r2SCAN+rVV10 predicts that a free-standing HfO₂ slab (parent phase: polar orthorhombic Pca21, orientation: (011), cation layers: 12) (bare slab, polar direction along c) (remark: not checked against measurements; includes the effect of the field from its faces' net charge; it may have no barrier to the lower form; only metastable) has an excess stress per surface in the direction of the 5.22 Å cell edge (positive values tensile) of -2.31 N/m, an excess in-plane normal force per unit width per face perpendicular to the 5.22 Å cell edge (positive in tension) of 2.36 N/m and an absolute off-diagonal in-plane component of the excess stress tensor per face, with one axis along the 5.22 Å cell edge of 0.63 N/m.